K2PdCd2Cl8 (space group C2/m) by DFT-HSE06 (remark: doubtful: it includes the strain energy of another functional's geometry) → E_f -1.36 eV/atom
CsCl-type RuTi, uniaxially strained by +1.5% along [111] by DFT-HSE06 (remark: doubtful: the run may have ended in a false, metastable or unconverged electronic or spin state) → DOS within ~0.2 eV of EF 0.148 states/eV per atom
orthorhombic Co2TaSc2 (space group Cmmm) by r2SCAN+rVV10 → DOS within ~0.2 eV of EF 1.032 states/eV per atom
monoclinic AlBiAg2Se4 (space group C2/m) by DFT-r2SCAN → mean Al-site bond distance (CN = 6) 2.648 Å
orthorhombic PdRb2O2 (space group Immm) by DFT (LDA) (remark: doubtful: it includes the strain energy of another functional's geometry) → E_f -1.24 eV/atom
trigonal Mo2NbS4Se2 (space group P3m1) by HSE06+D3(BJ) → DOS within ~0.2 eV of EF 0.200 states/eV per atom
rhombohedral TiBi2SrO6 (space group R3), external pressure of 6 GPa by TPSSh → calculated minimum direct energy gap 3.750 eV
tetragonal Ta2HfGe2 (space group P4/mbm), uniaxially strained by -2% along [110] by DFT-r2SCAN → mean ε_trans 0.566 %